Simulation summary

formula & system & theory & remark & result \\
\hline
pristine cobalt (0001) substrate & surface Co atom (bonded to 9 Co, and to C and Mo of the adsorbate; level with the adsorbate-free surface's top heavy atom) beside intact adsorbed Mo(CO)6, adsorption density 1.19 nm⁻² & r²SCAN ΔSCF on r²SCAN+rVV10 geometries & its lab check passed, but had no case like this; at best metastable, as a reacted form is lower; about the mean of a spin-split line & XPS chemical shift of Co 2p3/2 from the substrate component -0.01 eV; Co 2p3/2 XPS shift due to initial-state effects, measured from the substrate's own peak -0.06 eV; Co 2p3/2 final-state shift vs. the substrate line 0.05 eV \\
pristine CoSi$_{2}$(111) terminated by a complete Si–Co–Si triple layer & surface Co atom (bonded to 7 Si, and to As of the adsorbate; 0.4 Å below the adsorbate-free surface's top heavy atom) beside intact adsorbed AsH3, adsorption density 0.91 nm⁻² & r²SCAN ΔSCF on r²SCAN+rVV10 geometries & its lab check passed, but had no case like this & XPS chemical shift of Co 2p3/2 from the substrate component -0.07 eV; Co 2p3/2 XPS shift due to initial-state effects, measured from the substrate's own peak 0.09 eV; Co 2p3/2 final-state shift vs. the substrate line -0.16 eV \\
gaseous dicobalt octacarbonyl (Co2(CO)8) & Co atom (bonded to 5 C and Co; one of 2 alike), isolated, in vacuum & RPBE ΔSCF on r²SCAN+rVV10 geometries & less sure for a transition metal in a compound & core-level Co 2p3/2 binding-energy shift (relative to Co bonded to 7 C in gaseous CoCp(CO)2) 0.79 eV \\
pristine iridium (111) substrate & Co atom (bonded to 7 C, and to 2 Ir of the surface) of intact adsorbed CoCp(CO)2, adsorption density 0.98 nm⁻² & RPBE ΔSCF on r²SCAN+rVV10 geometries & not checked against measurements; partly dissociated, with a bond stretched by over 18%; at best metastable, as a reacted form is lower; less sure for a transition metal in a compound & core-level Co 2p3/2 binding-energy shift (relative to Co bonded to 7 C in gaseous CoCp(CO)2, after adding the adsorbate-free surface's work function) -2.11 eV \\